Calculated properties

1. product complex of the gas-phase protolysis Ru(Me-amd)2(CO)2 + CH3OH → Ru(Me-amd)(CH3O)(CO)2 + HMe-amd, singlet; HMe-amd: N,N'-dimethylacetamidine, Me-amd: N,N'-dimethylacetamidinate: PW6B95-D3(BJ)//ωB97X-D3(BJ) (remark: not checked against measurements) ΔH_298 with respect to the isolated reactants -42.8 kJ/mol
2. ferroelectric Pca2_1 Hf0.5Zr0.5O2(001) film sandwiched between Ti-terminated TiN(111) electrodes under short-circuit conditions, 8 cation planes thick, ordered alloy, rock-salt TiN strained to fit the film, abrupt single-domain model, polarization counted from cubic fluorite, with Sc in place of all the outermost cations and 1/2 O removed for each outermost cation at its top interface, at the bottom electrode: TASK on r²SCAN+rVV10 geometries (remark: the same calculation in r2SCAN+rVV10 missed its lab check; electrons in the film probably pin an interface's barrier; includes any change in the interface's bonding) electron barrier change ΔΦn upon polarization switching (away from the electrode minus toward it) 0.50 eV
3. Ta/Al3Ta(110) (adatom, Al-terminated surface, preadsorbed F at 8.6 nm⁻²), periodic surface cell of 1.4 square nanometres: r²SCAN+rVV10//rev-vdW-DF2 (remark: the same calculation in rev-vdW-DF2 missed its lab check on clean surfaces; the surface itself rearranges) formation energy against Ta(s) 1.79 eV, E_ads − E_ads(clean surface), positive if weaker -0.62 eV
4. amorphous indium-zinc oxide (5:1 In:Zn), O atom (bonded to 4 In; to 3 In without the defect; 3.42 Å from the defect) at interstitial H (charge -1; as a hydroxyl; nearest metals Zn at 2.4 Å, In at 2.6 Å, In at 2.6 Å, In at 2.7 Å and In at 2.9 Å): HSE06 on r²SCAN geometries (remark: such values missed their lab check; a learned potential made the glass; metals trap two of the electrons, and in HSE06 such forms are almost never as stable as charge +1; includes a lasting rearrangement of the glass; the sign means little, as η is near 1) ¹⁷O QCC (C_Q) 2.73 MHz
5. cubic SrTiO3 (space group No. 221), Co dopant on a Ti site (CoTi), Δμi = 0 for all elements, relative to the elemental phases: HSE06 (remark: a hybrid suits this metal reservoir poorly; not checked against measurements) formation energy (charge +3, Fermi level at VBM) 5.83 eV
6. InP (space group No. 216), P-core undissociated 60° dislocation with Ni on the In site,, Burgers vector 1/2⟨110⟩, line along ⟨110⟩, glide plane (111), core structure: glide set, with a 5/7 ring and a single period, one defect per 16.7 Å of line: HSE06 on r²SCAN geometries (remark: the same calculation in r2SCAN missed its lab check in Si; includes the potential of a charged line, which depends on the cell) dislocation binding energy (positive = attractive), EF at 63% of the gap above the VBM, charge +1 at the core and -1 in the bulk 0.94 eV, binding energy to the dislocation in charge state -1 (positive = attractive) 0.20 eV
7. Si substituting for Ir at the coincidence interface of IrAl(110) with Ta-terminated WC-type TaN(0001), substituting for Ir 0.8 Å from the interface plane, one solute atom per 1.14 nm², matched at 9:16 surface cells, rotated by 5.9°, TaN strained by -0.4% and -4.2%: r²SCAN (remark: not checked against measurements; an idealized interface, with no sites tried inside the TaN) E_seg relative to a substitutional site in bulk IrAl (negative if bound) -1.51 eV
8. adsorbate-free Ta (110) facet, F atom (in F4W; bonded to W) of reacted WF6 (split into F4W (on Ta) and 2 × F (on Ta)), at a coverage of 0.81/nm²: PBEsol ΔSCF on r²SCAN+rVV10 geometries (remark: not checked against measurements; other products may be lower) F 1s binding energy shift relative to F bonded to W in gas-phase WF6 (work function of the adsorbate-free surface added) -3.99 eV